First-principles data

As measured, Bi2O3 (P21/c) has a formation enthalpy of -1.196 eV/atom (298 K). PBE gives Bi2O3 [P-3m1] a ΔHf of -1.11 eV/atom.